DFT results

When AgTaCl$_6$ (space group R$\bar{3}$) (pressurized to 0.5 GPa) is calculated with PBEsol (remark: without LO-TO splitting), the top zone-centre optical mode is 375 cm-1.

We ran r2SCAN on Y$_2$CuIn (space group Fm$\bar{3}$m) and found that its cell volume per atom is 24 Å^3/atom.

We ran PBEsol+SOC on Zr$_5$Co (space group P4/mmm) and found that its calculated E$_{gap}$ is 0.0 eV.

We ran M08-HX on MgCd$_2$O$_3$ (space group P$\bar{3}$m1) and found that its calculated E$_g$^dir is 5.345 eV.

When CsKAu$_2$Se$_2$ (space group Amm2) is calculated with HSE06, the length of lattice vector a is 6.920 angstrom, the cell parameter along the b axis is 6.994 angstrom, the lattice parameter c is 8.877 angstrom, the mass density is 5.595 g/cc, the mean NN distance is 2.781 angstrom and the average distance between K and its 13 nearest neighbours is 3.909 angstrom.

We ran LDA on BaSb (space group C2/m) and found that its electronic DOS in a window of about ±0.2 eV centered on the Fermi energy is 0.275 states/eV per atom and its mean Fermi velocity ⟨v$_F$⟩ is 2.866 10⁵ m/s.

We ran TPSS on Ba3Au2Cu2As4 (space group P-3m1) and found that its electronic DOS in a window of about ±0.4 eV centered on the Fermi energy is 0.437 states/eV per atom.

When InAl$_4$PAs$_4$ (space group R3m) is calculated with r2SCAN (remark: without LO-TO splitting), the top zone-centre optical mode is 438 cm-1.

We ran PBEsol on CmCo2 (space group Fd-3m) (on the lattice of CmPt2) (remark: without LO-TO splitting) and found that its top zone-centre optical mode is 138 cm-1.

We ran PET-OMat-S (machine-learned potential) on BaAu$_2$As$_2$ (space group P2$_1$/m) and found that its enthalpy of formation is -0.6 eV/atom.

We ran WC on ordered Si$_{0.5}$Ge$_{0.5}$ (space group P4$_3$22) (ε_[001] = -1.2%, uniaxial) and found that its strain energy per atom is 0.968 meV/atom and its applied uniaxial stress (σ > 0 for tension) is -1.197 GPa.

We ran r2SCAN on B$_3$As$_2$Sb (space group Imm2) and found that its calculated E$_{gap}$ is 1.0 eV.